r2SCAN run on monoclinic hafnium oxide, Si_{Hf}–Si_{Hf} center, in its lowest form at each charge (remark: not checked against measurements) finished: lowest principal value of the elastic dipole (positive if it expands the crystal) (charge -2, Fermi level at the valence band top) = -10.8 eV, middle principal value of the elastic dipole (positive if it expands the crystal) (charge -2, Fermi level at the valence band top) = 11.9 eV, highest principal value of the elastic dipole (positive if it expands the crystal) (charge -2, Fermi level at the valence band top) = 13.8 eV